First-principles data

SiO2 on Si(001) under 1.5% biaxial tension, Si atom (bonded to 1 H at 1.47 Å and 3 O at 1.62 to 1.64 Å; 3.6 Å into the amorphous SiO2 from the interface) in a stack | HSE06 ΔSCF (remark: atoms' shifts narrowly missed their lab check; one small model of the interface; the frozen core made Si's shifts 12% too large in test molecules; includes this model's interface dipole) | Si 2p core-level shift with respect to the mean binding energy in the silicon interior 3.69 eV
nitrided SiO₂ on the (0001) and (000-1) faces of 4H-SiC, Si atom (bonded to 3 O at 1.61 to 1.64 Å and 1 Si at 2.57 Å; 1.3 Å from the defect's centre; 4.6 Å into the amorphous SiO2 from the interface at the Si face (0001) of 4H-SiC) at an O vacancy (charge 0; 4.6 Å into the amorphous SiO2 from the interface at the Si face (0001) of 4H-SiC) in a stack | r2SCAN ΔSCF on HSE06 geometries (remark: atoms' shifts narrowly missed their lab check; one small model of the interface; the frozen core made Si's shifts 12% too large in test molecules; includes this model's interface dipole) | Si 2p BE shift (reference: mean peak position inside defect-free 4H-SiC) 2.00 eV
Si(001) with an overlayer of Si₄O₅N₂, Si atom (bonded to 3 N at 1.73 to 1.76 Å and 1 Si at 2.38 Å; 1.5 Å from the defect's centre; 2.7 Å into the amorphous Si4O5N2 from the interface) at an O vacancy (charge 0; 1.3 Å into the amorphous Si4O5N2 from the interface) in a stack | HSE06 ΔSCF (remark: atoms' shifts narrowly missed their lab check; one small model of the interface; the frozen core made Si's shifts 12% too large in test molecules; includes this model's interface dipole) | Si 2p core-level shift relative to the mean binding energy inside defect-free Si 1.89 eV
diamond cubic Si in Fd-3m, Al on Si's site next to N on Si's site, charge 0, atom: Si with 1 N at 1.97 Å and 3 Si at 2.39 to 2.42 Å, 2.0 Å from the defect | PBEsol ΔSCF on r2SCAN geometries (remark: such values missed their lab check; one k-point can split like atoms by about 0.3 eV; the frozen core may make Si's shifts 10 to 20% too large) | Si 2p binding energy shift with respect to the pristine bulk 1.07 eV
SiO₂ on (110)-oriented Si₀.₇₅Ge₀.₂₅ strained to match the silicon lattice, Si atom (bonded to 1 H at 1.49 Å and 3 Si at 2.28 to 2.33 Å; bonded to the added H; 1.0 Å into the Si0.75Ge0.25 from the interface) at interstitial H (charge -1; at the interface) in a stack | HSE06 ΔSCF (remark: atoms' shifts narrowly missed their lab check; one small model of the interface; the frozen core made Si's shifts 12% too large in test molecules) | Si 2p core-level shift (CLS) referenced to the same atom in the defect-free cell -1.63 eV
HfO₄Zr in Pc, Si–O complex (Si(Hf)–Oᵢ), polar orthorhombic phase, Hf and Zr in alternate (001) planes, charge +2, on the O site with 2 Hf at 2.13 to 2.25 Å and 2 Zr at 2.13 to 2.26 Å, atom: Si with 4 O at 1.63 to 1.74 Å, part of the defect | PBEsol ΔSCF on r2SCAN geometries (remark: such values missed their lab check; the frozen core may make Si's shifts 10 to 20% too large) | Si 2p core-level binding energy shift relative to substitutional Si on the Hf site in charge state 0 0.34 eV
monoclinic HfO₂(001) slab supported on non-crystalline SiO₂, Si atom (bonded to 1 H at 1.48 Å and 4 O at 1.69 to 1.79 Å; bonded to the added H; 4.3 Å into the amorphous SiO2 from the interface) at interstitial H (charge -1; 5.2 Å into the amorphous SiO2 from the interface) in a stack | r2SCAN ΔSCF on HSE06 geometries (remark: atoms' shifts narrowly missed their lab check; one small model of the interface; the frozen core made Si's shifts 12% too large in test molecules) | Si 2p core-level shift (CLS) referenced to the same atom in the defect-free cell -1.98 eV
Si(001) with an overlayer of Si₃N₄, Si atom (bonded to 4 Si at 2.35 to 2.38 Å; 9.3 Å into the Si from the interface) in a stack | PBEsol ΔSCF on HSE06 geometries (remark: atoms' shifts narrowly missed their lab check; one small model of the interface; the frozen core made Si's shifts 12% too large in test molecules) | Si 2p core-level shift with respect to the mean binding energy in the silicon interior 0.00 eV | initial-state contribution to the Si 2p core-level shift relative to the mean line inside the Si 0.00 eV | electronic relaxation contribution to the Si 2p BE shift from the average over interior atoms of the silicon layer 0.00 eV
sinoite (N₂OSi₂), oxygen divacancy (V(O)–V(O)), charge -2, atom: Si with 3 N at 1.75 to 1.96 Å and 1 Si at 2.31 Å, 1.3 Å from the defect | PBEsol ΔSCF on r2SCAN geometries (remark: such values missed their lab check; the frozen core may make Si's shifts 10 to 20% too large) | Si 2p binding energy shift with respect to the pristine bulk -2.79 eV
4H-CSi, P–N complex (P(C)–Nᵢ), 4H polytype, charge 0, on the C site with 4 Si at 1.88 to 1.90 Å, atom: Si with 3 C at 1.87 to 2.05 Å, 1 N at 2.06 Å and 1 P at 2.14 Å, 2.1 Å from the defect | HSE06 ΔSCF on r2SCAN geometries (remark: such values missed their lab check; the frozen core may make Si's shifts 10 to 20% too large) | Si 2p XPS chemical shift vs. the equivalent site in the defect-free crystal 0.02 eV | Si 2p BE shift referenced to the mean over Si sites in the pristine host 0.00 eV
HfO₂ on SiO₂/Si(001), Si atom (bonded to 1 O at 1.65 Å, 1 Cl at 2.08 Å and 2 Si at 2.29 to 2.31 Å; bonded to the added Cl; 0.8 Å into the Si from the Si/SiO2 interface at the channel's upper face) at a Si dangling bond (backed by two Si and one O) with added Cl (charge 0; 0.2 Å into the Si from the Si/SiO2 interface at the channel's upper face) in a stack | PBEsol ΔSCF on HSE06 geometries (remark: atoms' shifts narrowly missed their lab check; one small model of the interface; the frozen core made Si's shifts 12% too large in test molecules) | Si 2p core-level shift (CLS) referenced to the same atom in the defect-free cell 0.67 eV | Si 2p binding-energy shift excluding final-state screening, vs. the same atom with no defect 0.73 eV | final-state component of the Si 2p CLS vs. the same atom in the defect-free cell -0.06 eV
low quartz (O₂Si), oxygen–silicon divacancy (V(O)–V(Si)), charge -2, atom: Si with 4 O at 1.54 to 1.68 Å, 3.0 Å from the defect | r2SCAN ΔSCF (remark: such values missed their lab check; the frozen core may make Si's shifts 10 to 20% too large) | Si 2p binding energy shift with respect to the pristine bulk -3.12 eV | initial-state contribution to the Si 2p core-level shift relative to the perfect crystal -3.04 eV | final-state term of the Si 2p CLS (referenced to the defect-free bulk) -0.08 eV